Calculated properties

## silicon (Si), O–Al defect pair (O_i–Al_Si), charge 0, spin 1/2, about Cs symmetry, nucleus: Si with 4 Si at 2.36 to 2.37 Å, 3.66 Å from the atom with the most spin, mean of 2 alike
PBEsol on HSE06 geometries results
remark: this charge is never the stable one; probably depends on the cell's size; sensitive to the k-mesh
local spin population from Voronoi analysis: 0.018 electrons

## Cl_O in amorphous In-Ga-Zn-O (In:Ga:Zn = 2:1:1), at an O site originally bonded to In at 2.02 Å, In at 2.06 Å, In at 2.12 Å, Fermi level at the conduction band minimum, against ½Cl2 and ½O2
HISS results
remark: a learned potential made the glass; not checked against measurements; one site in one model
energy of formation for charge state +1: 2.21 eV

## amorphous In-Ga-Zn-O (In:Ga:Zn = 4:2:3), Zn atom (bonded to 4 O; 3.42 Å from the defect) at interstitial H (charge -1; as H on metal; nearest metals In at 1.8 Å, Zn at 2.3 Å, In at 2.8 Å, Zn at 3.0 Å and Zn at 3.1 Å)
r2SCAN results
remark: not checked against measurements; a learned potential made the glass; usually not the lowest form at this charge; without the cell's charged background, about 0.2 eV higher per unit of positive charge; with the core hole its sign may differ
Zn 1s BE shift (initial state only) vs. mean Zn BE of the defect-free film: -0.22 eV
Zn 1s BE shift (initial state only, same atom, defective minus pristine): -0.04 eV

## gas-phase dissociation TiH(NHMe)3⁺ (rearranged) → Ti(NHMe)3⁺ + H
ωB97M-V//ωB97X-D3(BJ) results
remark: not checked against measurements
dissociation energy (T = 0 K): 2.42 eV

## zinc-blende BP (F-43m), Be on B's site, charge -1, no free-carrier scattering, 1e20 defects/cm³
HSE06 (partly with r2SCAN force constants) + T-matrix and Boltzmann transport results
remark: the same calculation in r2SCAN missed its lab check on dopants that give free carriers
reduction in lattice thermal conductivity at 300 K: 30 %
increase in thermal resistivity at 300 K: 0.80 m K/kW

## bare a-InGaZnO4 surface, surface Zn atom (bonded to 4 O; 1.8 Å below the adsorbate-free surface's top heavy atom) beside intact adsorbed RuCp2, coverage 0.86 per nm²
r2SCAN on r2SCAN+rVV10 geometries results
remark: one small patch, and a learned potential made the glass; a bond of the surface opens
ground-state QTAIM charge of Zn: 1.28 e
QTAIM charge of Zn in the presence of the core hole, including the hole's charge: 1.86 e

## diamond (carbon), Li in an interstitial position (Li_i), charge -1, no free-carrier scattering, 1e20 defects/cm³
HSE06 (partly with r2SCAN force constants) + T-matrix and Boltzmann transport results
remark: the same calculation in r2SCAN missed its lab check on dopants that give free carriers; from a small supercell, whose images affect the defect strongly
lattice contribution to thermal conductivity at 300 K including boundary scattering with Lb = 20 nm: 64.1 W m⁻¹ K⁻¹
lattice contribution to thermal conductivity at 300 K including boundary scattering with Lb = 100 nm: 179 W m⁻¹ K⁻¹
lattice contribution to thermal conductivity at 300 K including boundary scattering with Lb = 1000 nm: 424 W m⁻¹ K⁻¹

## Ir adatom on fcc Ir(311), ideal cut
PBEsol results
remark: not checked against measurements
formation energy relative to the bulk: 0.60 eV

## Zn and Zr co-doped wurtzite GaN (25% and 25% of cation sites, respectively), stress-free, one quasi-random Ga24Zn12Zr12N48 cell
LDA results
remark: not checked against measurements
piezoelectrically stiffened longitudinal sound velocity along the c axis: 6.32 km s⁻¹

## gas-phase reaction Ru(Me-amd)3 → Ru(Me-amd)2 + Me-amd, Me-amd: N,N'-dimethylacetamidinato
PBE0-D3(BJ) results
shortest Ru-N bond length to the leaving ligand in the reactant: 2.066 Å
r_max(Ru–N), leaving ligand, reactant: 2.071 Å
total bond order to the leaving ligand (Wiberg-Mayer analysis): 0.96
Bader charge of the leaving ligand in the reactant: -0.47 e
electronic bond dissociation energy without fragment relaxation: 468 kJ/mol

## gaseous SiHEt3, name: triethylsilane
r2SCAN-D4//ωB97X-D3(BJ) results
remark: not checked against measurements
vertical ionization energy: 9.30 eV
adiabatic IE: 8.63 eV

## Rh(cyclo[CH2CH2CHCHCH2CHCHCH]) adsorbed on Rh(111) precovered with 4.0 N per nm², 1.01 nm² cell
r2SCAN+rVV10//rev-vdW-DF2 results
remark: the same calculation in rev-vdW-DF2 missed its lab check on clean surfaces; the slab's lower magnetic state isn't used
formation energy relative to Rh(s), CH4(g) and H2(g): 8.21 eV
ΔE_ads relative to the clean surface (positive = weaker adsorption): 0.00 eV

## gas-phase DEA pathway of H3PO3 with HOPHO⁻ as the ionic fragment and OH as the neutral fragment, parent molecule: phosphonic acid
ωB97M-V//ωB97X-D3(BJ) results
remark: not checked against measurements
thermochemical threshold at 0 K: 3.11 eV

## zircon-type hafnium silicate, Al dopant on a Si site (AlSi), charge 0, spin 1/2, about Cs symmetry, nucleus: O with 1 Si at 1.63 Å and 2 Hf at 2.11 to 2.30 Å, 2.79 Å from the atom with the most spin, mean of 2 alike
r2SCAN on HSE06 geometries results
remark: a lower, rearranged state exists; in a test radical the isotropic part was over 25% off the all-electron value
¹⁷O hyperfine coupling (Axx + Ayy + Azz)/3: -5.39 MHz
electron–nuclear dipolar coupling constant T for ¹⁷O (A∥ = A_iso + 2T): -6.48 MHz

## ion-pair dissociation of gaseous AsH into As⁺ and H⁻ by electron impact
ωB97M-V//ωB97X-D3(BJ) results
remark: not checked against measurements; an atom's spin-orbit lowering may be too small
thermochemical threshold at 0 K: 11.63 eV

## Ga-doped layered hexagonal Al0.67Sc0.33N (8.33% of cation sites, layers held flat), clamped to the wurtzite phase's (0001) plane at +2% biaxial strain, one quasi-random Al28Sc16Ga4N48 cell
LDA results
remark: not checked against measurements
relative energy (wurtzite film = 0): 87.7 meV per formula unit

## single gas-phase pair of neutral Pd and Os atoms, lowest electronic state found, the interaction energy over the bare nuclei's repulsion
scalar-relativistic r2SCAN results
remark: not checked against measurements; lacks spin-orbit coupling, which matters here
screening function at an interatomic distance of 1.8 Å: 7.99e-05
screening function at an interatomic distance of 2 Å: -5.84e-05
screening function at an interatomic distance of 2.2 Å: -0.000116

## gas-phase reaction Bi(vinyl)3 → BiH(vinyl)2 + C2H2
ωB97M-V//PBE0-D3(BJ) results
remark: not checked against measurements
reaction enthalpy ΔHr at T = 298 K: 152.6 kJ/mol
Gibbs energy change on reaction at 298 K and 1 bar: 105 kJ/mol
Gibbs energy change on reaction at 500 K and 1 bar: 71 kJ/mol
Gibbs energy change on reaction at 700 K and 1 bar: 37 kJ/mol

## shorted SrRuO3(001)/BaTiO3(001)/SrRuO3(001) MFM stack (tetragonal P4mm ferroelectric, SrO electrode termination), 25 cation planes thick, ending in TiO2, cubic perovskite SrRuO3 strained to fit the film, abrupt single-domain model, at the interface that the polarization points toward
r2SCAN+rVV10 results
remark: not checked against measurements
Ti(film)–Sr(electrode) contacts per unit interface area: 25.4 per nm²
d_min(Ti_film–Sr_electrode): 3.40 Å
mean interfacial bond length between film Ti and electrode Sr: 3.40 Å
Ba(film)–Sr(electrode) contacts per unit interface area: 6.4 per nm²
d_min(Ba_film–Sr_electrode): 3.97 Å
mean interfacial bond length between film Ba and electrode Sr: 3.97 Å

## YSn2 (Cmcm), r2SCAN structure, axes c < a < b
r2SCAN results
average carrier speed at the Fermi level: 8.47 ×10⁵ m/s

## surface reaction cyclo[C(CH2CH3)CH2CH2CH2CH2]* → cyclo[C(CH2CH3)CH2CH2CH2CH]* + H* on a δ-Ni2Si(100) surface terminated by Ni (axes chosen so that b < a < c)
rev-vdW-DF2 results
remark: not checked against measurements
ΔE_rxn (species adsorbed separately): -0.41 eV

## beta-silicon nitride (P6_3/m), Al dopant on a Si site (AlSi), charge 0, spin 1/2, about Cs symmetry, nucleus: N with 2 Si at 1.77 Å and 1 Al at 1.91 Å, with the most spin
DD-PBE0 on HSE06 geometries results
isotropic part of the nitrogen-14 hyperfine tensor: 24.0 MHz
dipolar hyperfine coupling T of ¹⁴N (A∥ = A_iso + 2T): 34.2 MHz
¹⁴N quadrupole coupling constant e²qQ/h: 3.97 MHz
local spin population from Voronoi analysis: 0.689 electrons

## Cu adatom on a freestanding 2H-MoS2 monolayer
r2SCAN+rVV10 results
remark: not checked against measurements
E^f[D^0] with fcc Cu as the Cu reservoir: 2.34 eV

## Sn2GaNb5 (I4/mcm), r2SCAN structure
r2SCAN with spin–orbit coupling + Boltzmann transport with a constant mean free path results
remark: the same calculation in r2SCAN missed its lab check
initial slope dρ_H/dB of the ordinary Hall resistivity for B ∥ a at 295 K (negative if electron-like): -0.540 ×10⁻¹⁰ m³/C
ordinary Hall resistivity per unit field ρH/B at 295 K for weak B along c (negative for electron-like conduction): -7.13 ×10⁻¹⁰ m³/C
orientationally averaged weak-field ordinary Hall coefficient at 295 K: -2.74 ×10⁻¹⁰ m³/C

## anatase-type TiO2 doped with 1 Ti-site Ta and 1 O-site N per 8 formula units, lowest arrangement found, stress-free, space group Cm, the ideal anatase cell's axes a ≤ b
PBEsol on r2SCAN+rVV10 geometries results
remark: not checked against measurements
average Born effective charge of O along the a axis: -3.38 e
mean Born effective charge Z*bb of O: -3.15 e
average Born effective charge of O along the c axis: -2.86 e
average Born effective charge of N along the a axis: -1.11 e
mean Born effective charge Z*bb of N: -7.05 e
average Born effective charge of N along the c axis: -3.43 e

## upward diffusion of subsurface oxygen at the Al/Ir-terminated (110) facet of IrAl, 2.0 O atoms/nm², from its most stable site up to 2.15 Å deep to that on the surface
BEEF-vdW on rescaled rev-vdW-DF2 geometries results
remark: not checked against measurements
overall energy barrier without zero-point correction: 0.11 eV

## the reaction Al(acac)(CH3)* → Al(acac)* + CH3* on Al/Co-terminated CoAl(110), acac: acetylacetonate
rev-vdW-DF2 results
Al-C bond length in the transition state (breaking bond): 2.37 Å
abs(ν_imag) at the TS, rigid slab: 85 cm^-1
net Bader charge on the adsorbate in the activated complex: 0.60 e
ZPE correction to Ea,fwd: 0.02 eV

## dissociation of adsorbed SiCl2F into adsorbed SiCl2 and an adsorbed F atom on Si-terminated MnP-type RhSi(011) (axes b < a < c)
optB88-vdW//rev-vdW-DF2 results
remark: not checked against measurements
ΔE_rxn (species adsorbed separately): -0.48 eV

## gaseous AlMe(hfac), name: (hexafluoroacetylacetonato)(methyl)aluminium
r2SCAN-D4//ωB97X-D3(BJ) results
remark: not checked against measurements; a ground state's spin is unsure
adiabatic electron affinity: 1.36 eV
vertical photodetachment energy of the anion: 1.73 eV

## EI fragmentation pathway BI + e⁻ → B⁺ + I + 2e⁻ (gas phase)
r2SCAN-D4//ωB97X-D3(BJ) results
remark: not checked against measurements
thermochemical threshold at 0 K: 12.24 eV

## beta-Ga2O3 (C2/m), Cr on Ga's site, charge +1, spin 1, on the Ga site with 6 O at a mean 2.00 Å, about Cs symmetry, nucleus: O with 1 Cr at 1.85 Å and 2 Ga at 1.89 Å, 1.85 Å from the atom with the most spin
DD-PBE0 on HSE06 geometries results
¹⁷O hyperfine coupling (Axx + Ayy + Azz)/3: 7.33 MHz
electron–nuclear dipolar coupling constant T for ¹⁷O (A∥ = A_iso + 2T): 5.02 MHz
¹⁷O quadrupole coupling constant: 3.89 MHz
local spin population from Voronoi analysis: -0.048 electrons

## gaseous InMe2(O2CH)
PBE0-D3(BJ) results
r(In-C) between the central atom and the ligand: 2.133 Å
r(In-O) between the central atom and the ligand: 2.262 Å
IAO atomic charge at the In centre: 1.12 e
Bader charge of the central In atom: 1.43 e